At the GGA-PBEsol level, SnSiO<sub>4</sub> in P2 shows a shortest distance from Si to its first shell of neighbours of 1.636 Å and a longest distance from Si to its first shell of neighbours of 1.661 Å.